{"compound": "HfNiSi", "space_group": "Pnma", "method": "r²SCAN", "net transport spin polarization along the majority-spin direction [%]": 0.00, "minimum plasma frequency over all directions [eV]": 1.02, "highest Drude plasma frequency along any direction [eV]": 1.22, "resistivity–mean free path product [10⁻¹⁶ Ω m²]": 116.4, "best-axis ρλ product [10⁻¹⁶ Ω m²]": 96.1, "ρλ figure of merit along the least favorable axis [10⁻¹⁶ Ω m²]": 140.2}
{"compound": "rhombohedral Sr3LaAl8", "space_group": "R3m, rhombohedral", "method": "r²SCAN", "net transport spin polarization along the majority-spin direction [%]": 0.00, "minimum plasma frequency over all directions [eV]": 3.66, "highest Drude plasma frequency along any direction [eV]": 4.19, "resistivity–mean free path product [10⁻¹⁶ Ω m²]": 18.9, "best-axis ρλ product [10⁻¹⁶ Ω m²]": 17.4, "ρλ figure of merit along the least favorable axis [10⁻¹⁶ Ω m²]": 22.8}
{"compound": "β1-Cu3Al", "method": "r²SCAN", "net transport spin polarization along the majority-spin direction [%]": 0.00, "minimum plasma frequency over all directions [eV]": 9.25, "highest Drude plasma frequency along any direction [eV]": 9.25, "resistivity–mean free path product [10⁻¹⁶ Ω m²]": 7.2, "best-axis ρλ product [10⁻¹⁶ Ω m²]": 7.2, "ρλ figure of merit along the least favorable axis [10⁻¹⁶ Ω m²]": 7.2}
{"compound": "Fe5Co3", "space_group": "Im-3m", "method": "r²SCAN", "net transport spin polarization along the majority-spin direction [%]": 95, "minimum plasma frequency over all directions [eV]": 6.13, "highest Drude plasma frequency along any direction [eV]": 6.13, "resistivity–mean free path product [10⁻¹⁶ Ω m²]": 13.6, "best-axis ρλ product [10⁻¹⁶ Ω m²]": 13.6, "ρλ figure of merit along the least favorable axis [10⁻¹⁶ Ω m²]": 13.6}
{"compound": "hexagonal V2Ru3Ir3", "space_group": "P-6m2, hexagonal", "method": "r²SCAN", "net transport spin polarization along the majority-spin direction [%]": 0.00, "minimum plasma frequency over all directions [eV]": 3.66, "highest Drude plasma frequency along any direction [eV]": 4.50, "resistivity–mean free path product [10⁻¹⁶ Ω m²]": 10.6, "best-axis ρλ product [10⁻¹⁶ Ω m²]": 8.4, "ρλ figure of merit along the least favorable axis [10⁻¹⁶ Ω m²]": 12.3}
{"compound": "cubic Ru2AlSi", "space_group": "Fm-3m, cubic", "method": "r²SCAN", "net transport spin polarization along the majority-spin direction [%]": 0.00, "minimum plasma frequency over all directions [eV]": 6.69, "highest Drude plasma frequency along any direction [eV]": 6.69, "resistivity–mean free path product [10⁻¹⁶ Ω m²]": 9.3, "best-axis ρλ product [10⁻¹⁶ Ω m²]": 9.3, "ρλ figure of merit along the least favorable axis [10⁻¹⁶ Ω m²]": 9.3}
{"compound": "monoclinic Ta2FeOsAl2", "space_group": "C2/m, monoclinic", "method": "r²SCAN", "net transport spin polarization along the majority-spin direction [%]": 17, "minimum plasma frequency over all directions [eV]": 3.38, "highest Drude plasma frequency along any direction [eV]": 4.35, "resistivity–mean free path product [10⁻¹⁶ Ω m²]": 13.8, "best-axis ρλ product [10⁻¹⁶ Ω m²]": 11.1, "ρλ figure of merit along the least favorable axis [10⁻¹⁶ Ω m²]": 16.4}
{"compound": "hexagonal HfNi4Cu", "space_group": "P63mc, hexagonal", "method": "r²SCAN", "net transport spin polarization along the majority-spin direction [%]": -30, "minimum plasma frequency over all directions [eV]": 2.09, "highest Drude plasma frequency along any direction [eV]": 2.49, "resistivity–mean free path product [10⁻¹⁶ Ω m²]": 18.0, "best-axis ρλ product [10⁻¹⁶ Ω m²]": 17.6, "ρλ figure of merit along the least favorable axis [10⁻¹⁶ Ω m²]": 19.0}
{"compound": "CsCl-type ScCo", "method": "r²SCAN", "net transport spin polarization along the majority-spin direction [%]": 0.00, "minimum plasma frequency over all directions [eV]": 3.52, "highest Drude plasma frequency along any direction [eV]": 3.52, "resistivity–mean free path product [10⁻¹⁶ Ω m²]": 20.7, "best-axis ρλ product [10⁻¹⁶ Ω m²]": 20.7, "ρλ figure of merit along the least favorable axis [10⁻¹⁶ Ω m²]": 20.7}
{"compound": "D022 tantalum trialuminide", "space_group": "I4/mmm, tetragonal", "method": "r²SCAN", "net transport spin polarization along the majority-spin direction [%]": 0.00, "minimum plasma frequency over all directions [eV]": 1.88, "highest Drude plasma frequency along any direction [eV]": 1.95, "resistivity–mean free path product [10⁻¹⁶ Ω m²]": 58.5, "best-axis ρλ product [10⁻¹⁶ Ω m²]": 50.1, "ρλ figure of merit along the least favorable axis [10⁻¹⁶ Ω m²]": 63.9}
{"compound": "VFe3Co4", "space_group": "R-3m", "method": "r²SCAN", "net transport spin polarization along the majority-spin direction [%]": 22, "minimum plasma frequency over all directions [eV]": 3.39, "highest Drude plasma frequency along any direction [eV]": 3.45, "resistivity–mean free path product [10⁻¹⁶ Ω m²]": 17.6, "best-axis ρλ product [10⁻¹⁶ Ω m²]": 17.3, "ρλ figure of merit along the least favorable axis [10⁻¹⁶ Ω m²]": 17.8}
{"compound": "MgCu2-type SrAl2", "method": "r²SCAN", "net transport spin polarization along the majority-spin direction [%]": 0.00, "minimum plasma frequency over all directions [eV]": 5.39, "highest Drude plasma frequency along any direction [eV]": 5.39, "resistivity–mean free path product [10⁻¹⁶ Ω m²]": 13.4, "best-axis ρλ product [10⁻¹⁶ Ω m²]": 13.4, "ρλ figure of merit along the least favorable axis [10⁻¹⁶ Ω m²]": 13.4}
{"compound": "orthorhombic WRu2Ir", "space_group": "Cmcm, orthorhombic", "method": "r²SCAN", "net transport spin polarization along the majority-spin direction [%]": 0.00, "minimum plasma frequency over all directions [eV]": 4.75, "highest Drude plasma frequency along any direction [eV]": 4.84, "resistivity–mean free path product [10⁻¹⁶ Ω m²]": 10.8, "best-axis ρλ product [10⁻¹⁶ Ω m²]": 10.3, "ρλ figure of merit along the least favorable axis [10⁻¹⁶ Ω m²]": 11.2}
{"compound": "orthorhombic ReRh", "space_group": "Pnma, orthorhombic", "method": "r²SCAN", "net transport spin polarization along the majority-spin direction [%]": 0.00, "minimum plasma frequency over all directions [eV]": 4.80, "highest Drude plasma frequency along any direction [eV]": 5.52, "resistivity–mean free path product [10⁻¹⁶ Ω m²]": 9.7, "best-axis ρλ product [10⁻¹⁶ Ω m²]": 8.6, "ρλ figure of merit along the least favorable axis [10⁻¹⁶ Ω m²]": 10.8}
{"compound": "orthorhombic Y2Ni4Al3", "space_group": "Cmce, orthorhombic", "method": "r²SCAN", "net transport spin polarization along the majority-spin direction [%]": 0.00, "minimum plasma frequency over all directions [eV]": 2.94, "highest Drude plasma frequency along any direction [eV]": 3.65, "resistivity–mean free path product [10⁻¹⁶ Ω m²]": 16.6, "best-axis ρλ product [10⁻¹⁶ Ω m²]": 14.0, "ρλ figure of merit along the least favorable axis [10⁻¹⁶ Ω m²]": 20.0}
{"compound": "hexagonal ThFe3Co2", "space_group": "P6/mmm, hexagonal", "method": "r²SCAN", "net transport spin polarization along the majority-spin direction [%]": 22, "minimum plasma frequency over all directions [eV]": 3.33, "highest Drude plasma frequency along any direction [eV]": 4.52, "resistivity–mean free path product [10⁻¹⁶ Ω m²]": 14.9, "best-axis ρλ product [10⁻¹⁶ Ω m²]": 10.1, "ρλ figure of merit along the least favorable axis [10⁻¹⁶ Ω m²]": 19.6}
{"compound": "rhombohedral Zr6Tc3Ni13Si7", "space_group": "R3m, rhombohedral", "method": "r²SCAN", "net transport spin polarization along the majority-spin direction [%]": 0.00, "minimum plasma frequency over all directions [eV]": 1.29, "highest Drude plasma frequency along any direction [eV]": 1.68, "resistivity–mean free path product [10⁻¹⁶ Ω m²]": 33.9, "best-axis ρλ product [10⁻¹⁶ Ω m²]": 26.3, "ρλ figure of merit along the least favorable axis [10⁻¹⁶ Ω m²]": 39.6}
{"compound": "rhombohedral Ta3W2Ni4", "space_group": "R-3m, rhombohedral", "method": "r²SCAN", "net transport spin polarization along the majority-spin direction [%]": 0.00, "minimum plasma frequency over all directions [eV]": 1.98, "highest Drude plasma frequency along any direction [eV]": 2.50, "resistivity–mean free path product [10⁻¹⁶ Ω m²]": 21.0, "best-axis ρλ product [10⁻¹⁶ Ω m²]": 18.2, "ρλ figure of merit along the least favorable axis [10⁻¹⁶ Ω m²]": 22.8}
{"compound": "ThIr2", "space_group": "Fd-3m", "method": "r²SCAN", "net transport spin polarization along the majority-spin direction [%]": 0.00, "minimum plasma frequency over all directions [eV]": 4.13, "highest Drude plasma frequency along any direction [eV]": 4.13, "resistivity–mean free path product [10⁻¹⁶ Ω m²]": 10.4, "best-axis ρλ product [10⁻¹⁶ Ω m²]": 10.4, "ρλ figure of merit along the least favorable axis [10⁻¹⁶ Ω m²]": 10.4}
{"compound": "orthorhombic W2ReRh3", "space_group": "Pmma, orthorhombic", "method": "r²SCAN", "net transport spin polarization along the majority-spin direction [%]": 0.00, "minimum plasma frequency over all directions [eV]": 5.12, "highest Drude plasma frequency along any direction [eV]": 5.99, "resistivity–mean free path product [10⁻¹⁶ Ω m²]": 9.1, "best-axis ρλ product [10⁻¹⁶ Ω m²]": 7.9, "ρλ figure of merit along the least favorable axis [10⁻¹⁶ Ω m²]": 11.1}
{"compound": "cubic CoBe", "space_group": "Pm-3m, cubic", "method": "r²SCAN", "net transport spin polarization along the majority-spin direction [%]": -18, "minimum plasma frequency over all directions [eV]": 7.27, "highest Drude plasma frequency along any direction [eV]": 7.27, "resistivity–mean free path product [10⁻¹⁶ Ω m²]": 4.8, "best-axis ρλ product [10⁻¹⁶ Ω m²]": 4.8, "ρλ figure of merit along the least favorable axis [10⁻¹⁶ Ω m²]": 4.8}
{"compound": "Hf2CuAl3", "space_group": "P63/mmc", "method": "r²SCAN", "net transport spin polarization along the majority-spin direction [%]": -29, "minimum plasma frequency over all directions [eV]": 2.91, "highest Drude plasma frequency along any direction [eV]": 4.21, "resistivity–mean free path product [10⁻¹⁶ Ω m²]": 16.9, "best-axis ρλ product [10⁻¹⁶ Ω m²]": 11.4, "ρλ figure of merit along the least favorable axis [10⁻¹⁶ Ω m²]": 22.2}
{"compound": "CaF2-type platinum dialuminide", "method": "r²SCAN", "net transport spin polarization along the majority-spin direction [%]": 0.00, "minimum plasma frequency over all directions [eV]": 8.19, "highest Drude plasma frequency along any direction [eV]": 8.19, "resistivity–mean free path product [10⁻¹⁶ Ω m²]": 8.2, "best-axis ρλ product [10⁻¹⁶ Ω m²]": 8.2, "ρλ figure of merit along the least favorable axis [10⁻¹⁶ Ω m²]": 8.2}
{"compound": "cubic CoNiAl2", "space_group": "Fm-3m, cubic", "method": "r²SCAN", "net transport spin polarization along the majority-spin direction [%]": 66, "minimum plasma frequency over all directions [eV]": 6.22, "highest Drude plasma frequency along any direction [eV]": 6.22, "resistivity–mean free path product [10⁻¹⁶ Ω m²]": 11.8, "best-axis ρλ product [10⁻¹⁶ Ω m²]": 11.8, "ρλ figure of merit along the least favorable axis [10⁻¹⁶ Ω m²]": 11.8}
{"compound": "TiTaCo3Ga", "space_group": "P3m1", "method": "r²SCAN", "net transport spin polarization along the majority-spin direction [%]": 100, "minimum plasma frequency over all directions [eV]": 1.55, "highest Drude plasma frequency along any direction [eV]": 2.05, "resistivity–mean free path product [10⁻¹⁶ Ω m²]": 47.1, "best-axis ρλ product [10⁻¹⁶ Ω m²]": 32.7, "ρλ figure of merit along the least favorable axis [10⁻¹⁶ Ω m²]": 60.3}
{"compound": "T1-pentamolybdenum trisilicide", "method": "r²SCAN", "net transport spin polarization along the majority-spin direction [%]": 0.00, "minimum plasma frequency over all directions [eV]": 3.21, "highest Drude plasma frequency along any direction [eV]": 3.51, "resistivity–mean free path product [10⁻¹⁶ Ω m²]": 16.1, "best-axis ρλ product [10⁻¹⁶ Ω m²]": 15.3, "ρλ figure of merit along the least favorable axis [10⁻¹⁶ Ω m²]": 18.0}
{"compound": "NiRu4Al5", "space_group": "P4/m", "method": "r²SCAN", "net transport spin polarization along the majority-spin direction [%]": 0.00, "minimum plasma frequency over all directions [eV]": 4.80, "highest Drude plasma frequency along any direction [eV]": 5.69, "resistivity–mean free path product [10⁻¹⁶ Ω m²]": 10.1, "best-axis ρλ product [10⁻¹⁶ Ω m²]": 7.2, "ρλ figure of merit along the least favorable axis [10⁻¹⁶ Ω m²]": 12.6}
{"compound": "orthorhombic Re4MnIr5", "space_group": "Pmma, orthorhombic", "method": "r²SCAN", "net transport spin polarization along the majority-spin direction [%]": 0.00, "minimum plasma frequency over all directions [eV]": 1.68, "highest Drude plasma frequency along any direction [eV]": 5.24, "resistivity–mean free path product [10⁻¹⁶ Ω m²]": 15.7, "best-axis ρλ product [10⁻¹⁶ Ω m²]": 9.3, "ρλ figure of merit along the least favorable axis [10⁻¹⁶ Ω m²]": 68.2}
{"compound": "MnAl", "space_group": "Pnma", "method": "r²SCAN", "net transport spin polarization along the majority-spin direction [%]": 61, "minimum plasma frequency over all directions [eV]": 3.87, "highest Drude plasma frequency along any direction [eV]": 5.72, "resistivity–mean free path product [10⁻¹⁶ Ω m²]": 14.0, "best-axis ρλ product [10⁻¹⁶ Ω m²]": 9.1, "ρλ figure of merit along the least favorable axis [10⁻¹⁶ Ω m²]": 19.4}
{"compound": "UNi5", "space_group": "F-43m", "method": "r²SCAN", "net transport spin polarization along the majority-spin direction [%]": -13, "minimum plasma frequency over all directions [eV]": 1.83, "highest Drude plasma frequency along any direction [eV]": 1.83, "resistivity–mean free path product [10⁻¹⁶ Ω m²]": 27.0, "best-axis ρλ product [10⁻¹⁶ Ω m²]": 27.0, "ρλ figure of merit along the least favorable axis [10⁻¹⁶ Ω m²]": 27.0}
{"compound": "Zr3Ni6Si2", "space_group": "Im-3m", "method": "r²SCAN", "net transport spin polarization along the majority-spin direction [%]": -9, "minimum plasma frequency over all directions [eV]": 2.28, "highest Drude plasma frequency along any direction [eV]": 2.28, "resistivity–mean free path product [10⁻¹⁶ Ω m²]": 19.6, "best-axis ρλ product [10⁻¹⁶ Ω m²]": 19.6, "ρλ figure of merit along the least favorable axis [10⁻¹⁶ Ω m²]": 19.6}
{"compound": "orthorhombic LaPtAl", "space_group": "Pnma, orthorhombic", "method": "r²SCAN", "net transport spin polarization along the majority-spin direction [%]": 0.00, "minimum plasma frequency over all directions [eV]": 2.06, "highest Drude plasma frequency along any direction [eV]": 2.94, "resistivity–mean free path product [10⁻¹⁶ Ω m²]": 30.8, "best-axis ρλ product [10⁻¹⁶ Ω m²]": 26.6, "ρλ figure of merit along the least favorable axis [10⁻¹⁶ Ω m²]": 41.4}